| Formula | Case | Method | Remark | Result |
|---|---|---|---|---|
| two-atom system of uncharged Cd and Lu in free space | lowest electronic state found, unrestricted calculation | scalar-relativistic r2SCAN | - | net unpaired electron count at an internuclear distance of 1.5 Å 3; net unpaired electron count at an internuclear distance of 1.6 Å 3; net unpaired electron count at an internuclear distance of 1.8 Å 3; net unpaired electron count at an internuclear distance of 2 Å 3; net unpaired electron count at an internuclear distance of 2.6 Å 1; net unpaired electron count at an internuclear distance of 2.8 Å 1 |
| two-atom system of uncharged Sr and Zr in free space | lowest electronic state found, unrestricted calculation | scalar-relativistic PBE0 | unlike r2SCAN's | net unpaired electron count at an internuclear distance of 1.2 Å 4; net unpaired electron count at an internuclear distance of 2 Å 0.00 |
| two-atom system of uncharged Be and Se in free space | lowest electronic state found, unrestricted calculation | scalar-relativistic r2SCAN | spin-contaminated, so the true ground state's may differ | net unpaired electron count at an internuclear distance of 0.125 Å 0.00 |
| two-atom system of uncharged C and Xe in free space | lowest electronic state found, unrestricted calculation | scalar-relativistic r2SCAN | - | net unpaired electron count at an internuclear distance of 1 Å 2; net unpaired electron count at an internuclear distance of 1.1 Å 2; net unpaired electron count at an internuclear distance of 1.2 Å 2; net unpaired electron count at an internuclear distance of 1.3 Å 2; net unpaired electron count at an internuclear distance of 1.4 Å 2; net unpaired electron count at an internuclear distance of 1.5 Å 2 |
| two-atom system of uncharged Ga and Rh in free space | lowest electronic state found, unrestricted calculation | scalar-relativistic PBE0 | unlike r2SCAN's | net unpaired electron count at an internuclear distance of 0.3 Å 2 |
| two-atom system of uncharged He and Re in free space | lowest electronic state found, unrestricted calculation | scalar-relativistic ωB97M-V | unlike r2SCAN's | net unpaired electron count at an internuclear distance of 1 Å 1; net unpaired electron count at an internuclear distance of 1.5 Å 3 |
| two-atom system of uncharged Ag and Ir in free space | lowest electronic state found, unrestricted calculation | scalar-relativistic MP2 | unlike r2SCAN's | net unpaired electron count at an internuclear distance of 0.9 Å 0.00; net unpaired electron count at an internuclear distance of 1.4 Å 0.00; net unpaired electron count at an internuclear distance of 1.5 Å 0.00; net unpaired electron count at an internuclear distance of 1.6 Å 0.00 |
| two-atom system of uncharged V and Co in free space | lowest electronic state found, unrestricted calculation | scalar-relativistic r2SCAN | - | net unpaired electron count at an internuclear distance of 0.2 Å 2; net unpaired electron count at an internuclear distance of 0.35 Å 0.00; net unpaired electron count at an internuclear distance of 0.4 Å 0.00; net unpaired electron count at an internuclear distance of 0.45 Å 2; net unpaired electron count at an internuclear distance of 0.5 Å 2; net unpaired electron count at an internuclear distance of 0.6 Å 2 |